First-principles data

compound & symmetry & theory & constant-volume specific heat capacity at 298 K [J/g·K] \\
\hline
wurtzstannite SnZnCu2S4 & - & DFT-r2SCAN & 0.414 \\
monoclinic MnP2O6 & C2/c, #15 & r²SCAN+U & 0.676 \\
Cu2FeGeSe4 & I-42m & DFT-r2SCAN & 0.331 \\
tetragonal ordered Mg0.25Hg0.5Cd0.25Te & I-42m, #121 & r²SCAN+rVV10 & 0.185 \\